{"compound": "Nb2WTiO8", "space_group": "Cmmm", "system": "(010) surface, 10.3 Å film", "method": "DFT-PBEsol", "surface energy γ [J/m^2]": 1.0}
{"compound": "ringwoodite (dimagnesium silicate)", "system": "arsenic on the oxygen site, 1 out of 16", "method": "DFT-r2SCAN", "total spin moment per cell [μ_B]": 1, "maximum site-projected spin moment [μ_B]": 0.344}
{"compound": "(010) W7Ag surface", "space_group": "Cmmm", "system": "11.1 Å thick", "method": "MACE-MPA-0 (machine-learned potential)", "surface energy γ [J/m^2]": 2.7}
{"compound": "KLiTiCrSe4", "space_group": "P2/m", "method": "DFT-HSE06", "magnetization M [μ_B/atom]": 0.5}